Calculations on a (100)-oriented film of CaN2 (t ≈ 9 Å, outermost Ca atoms replaced with Mg) with PBE+D3 yield a density of states N(E) averaged over approximately E_F ± 0.2 eV of 0.591 states/eV per atom. With vdW-DF-cx, we obtain for a (100)-oriented film of ScInN2 (film thickness ~10 Å, {110}-oriented with respect to the parent cubic axes) a workfunction of 4.05 eV.